Q: What does HSE06 give for the neutral point defect C_i in intermetallic Ba3Pt7Sn2 (space group C2/m) (supercell size: 36 atoms)?
A: The density of electronic states g(E) within roughly 0.4 eV on either side of the Fermi level is 0.294 states/eV per atom.

Q: What does PBEsol give for Y substituting for Zr (site 3 of 3) in Zr5Ru (space group P4/mmm) (1 in 20)?
A: The substitutional energy is 0.52 eV.

Q: What does r2SCAN give for the (100) surface plane of palladium nickel phosphide (PdNiP) (space group P4/nmm) (d_slab = 3.6 Å)?
A: The E_surf is 1.21 J/m2.

Q: What does PBEsol give for nickel aluminum phosphide (NiAlP) (space group F-43m)?
A: The elastic modulus C44 is 73.53 GPa, the ν (Hill average) is 0.352, the polycrystalline longitudinal elastic wave velocity vl is 6.612 km/s, the vt (polycrystal) is 3.158 km/s and the Debye temperature derived from elastic moduli is 445.9 K.

Q: What does HSE06 give for the point defect Cd_Al (3-fold site) in intermetallic PdAl3 (space group P21/m) (with 2.08% cadmium)?
A: The density of electronic states g(E) within roughly 0.4 eV on either side of the Fermi level is 0.206 states/eV per atom.

Q: What does r2SCAN give for the point defect Sn_Al (next to 6 Al and 6 Co) in intermetallic Co2Al5 (space group P63/mmc) (1 in every 20 substituted)?
A: The density of electronic states g(E) within roughly 0.4 eV on either side of the Fermi level is 0.276 states/eV per atom.

Q: What does r2SCAN give for the (11-20) surface plane of magnesium lanthanum niobium oxide (MgLa2NbO6) (space group R-3) (d_slab = 11.4 Å)?
A: The average distance from each atom to its closest neighbor is 2.054 Å, the film thickness (nucleus to nucleus) is 10.79 Å and the separation of the closest pair of atoms is 1.891 Å.

Q: What does HSE06 give for the point defect O_Cl in a sheet of TeAsCl (1 in every 12 substituted) (remark: doubtful)?
A: The total spin moment ms of the cell is 1 μB.

Q: What does HSE06 give for a (001)-oriented GaLiSi2O6 clinopyroxene surface (space group C2/c) (d_slab = 7.4 Å)?
A: The conduction band minimum below the vacuum level is 3.41 eV.

Q: What does vdW-DF3-opt1 give for calcium scandium copper germanide (CaScCu2Ge2) (space group P-3m1)?
A: The density of electronic states g(E) within roughly 0.2 eV on either side of the Fermi level is 0.420 states/eV per atom.

Task: estimate the PBEsol result for a (010)-oriented intermetallic LaCo2Ga5 surface (space group Immm) (d_slab = 13.7 Å).
Answer: density of electronic states g(E) within roughly 0.2 eV on either side of the Fermi level 0.537 states/eV per atom

Task: estimate the PET-OMAD-S (machine-learned potential) result for a (11-20)-oriented intermetallic Mg6Pd2Zn surface (space group P-3m1) (d_slab = 6.9 Å).
Answer: E_surf 0.86 J/m2

Task: estimate the HSE03 result for the (100) surface plane of potassium manganese chloride (KMnCl3) (space group P4/mbm) (d_slab = 6.9 Å) (remark: not the ground state).
Answer: ionization potential 6.32 eV

Task: estimate the HSE06 result for titanium palladium germanide (Ti2Pd9Ge) (space group P4/mmm).
Answer: density of electronic states g(E) within roughly 0.4 eV on either side of the Fermi level 0.183 states/eV per atom

Task: estimate the HSE06 result for the point defect Fe_Al in intermetallic Zr2InAl (space group I4/mmm) (1 in every 8 substituted) (remark: doubtful).
Answer: total spin moment ms of the cell 3.004 μB

Q: What does TPSS give for calcium magnesium niobium nitride (CaMgNbN3) (space group C2)?
A: The electron effective mass is 0.58 m0.

Q: What does r2SCAN give for strontium calcium copper oxide (Sr2CaCu3O6) (space group C2/m)?
A: The vt (polycrystal) is 3.646 km/s and the Debye temperature derived from elastic moduli is 517.5 K.

Q: What does SevenNet-0 (machine-learned potential) give for the neutral point defect V_N in molybdenum nitride (Mo2N) (space group Pmmn) (nitrogen-rich, 24 atoms/cell)?
A: The energy of formation is 1.13 eV.

Q: What does PBEsol give for a (11-20)-oriented intermetallic PtCu3 surface (space group R-3m) (d_slab = 5.3 Å)?
A: The work function φ is 4.76 eV.

Q: What does HSE06 give for a (001) slab of magnesium zirconium nitride (MgZrN2) (~11 Å thick ({11-20} of the parent hexagonal lattice), outermost Mg replaced by Cd)?
A: The conduction band minimum below the vacuum level is 2.08 eV.

Q: What does PBEsol give for a (010)-oriented Zn2MgSe2Te surface (space group Cm) (d_slab = 4.2 Å)?
A: The calculated band gap is 2.59 eV.

Task: estimate the r2SCAN result for a neutral H interstitial in VW7 (space group P4/mmm) (32-atom cell, V-rich).
Answer: energy of formation 0.52 eV

Task: estimate the r2SCAN+SOC result for the neutral point defect Al_Hf (6-fold site) in Al2Hf2Si2C5 (space group R3m) (supercell size: 44 atoms).
Answer: density of electronic states g(E) within roughly 0.4 eV on either side of the Fermi level 0.120 states/eV per atom

Task: estimate the SCAN+rVV10 result for a neutral Sn-on-Ni antisite in NiAlSn (space group F-43m) (24-atom cell, from the pure elements) (remark: doubtful: it includes the strain energy of another functional's geometry).
Answer: energy of formation 2.57 eV

Task: estimate the optB88-vdW result for a neutral Hf-on-Nb antisite (site 1 of 3) in HfNb3WC5 (space group R3m) (40-atom cell, from the pure elements) (remark: doubtful: it includes the strain energy of another functional's geometry).
Answer: energy of formation -1.28 eV

Task: estimate the TM result for Bi substituting for Si (6-fold site) in ScIr6Si4 (space group P-6m2) (1 in 12).
Answer: density of electronic states g(E) within roughly 0.4 eV on either side of the Fermi level 0.368 states/eV per atom

Q: What does PBEsol give for a neutral Pt interstitial in CaPt2GeSi (space group P4/nmm) (30-atom cell)?
A: The density of electronic states g(E) within roughly 0.4 eV on either side of the Fermi level is 0.397 states/eV per atom.

Task: estimate the PBEsol+DMFT result for the point defect Zn_Fe (11-fold site) in magnesium iron phosphide (MgFe6P4) (space group P-6m2) (with 16.7% zinc).
Answer: largest local d moment surviving at long times in the paramagnet 0.553 μB and largest instantaneous d-shell magnetic moment 1.776 μB

Task: estimate the r2SCAN result for the neutral point defect V_Ga (site 3 of 5) in Ga5InN5Sb (space group P3m1) (supercell size: 36 atoms).
Answer: average displacement of first-nearest-neighbor atoms away from the defect site 0.314 Å and largest atomic shift in the host crystal 0.431 Å

Task: estimate the PBEsol result for the neutral point defect v_Mo in intermetallic V2MoMn (space group P4/mmm) (32-atom simulation cell, with respect to the elemental phases).
Answer: energy of formation 2.95 eV

Q: What does optB88-vdW give for the point defect Hf_V in Cu3Au-type Pt3V (1 in every 8 substituted) (remark: doubtful: it includes the strain energy of another functional's geometry)?
A: The substitutional energy is -2.36 eV.

Task: estimate the PBEsol result for Ni4Hf4Si5Ge3 (space group Cm).
Answer: density of electronic states g(E) within roughly 0.4 eV on either side of the Fermi level 0.267 states/eV per atom, maximum phonon frequency at Γ (simulation cell) 512.2 cm^-1 and mixing enthalpy with respect to Cmcm HfNiSi2 and Cmcm HfNiGe2 17.70 meV per atom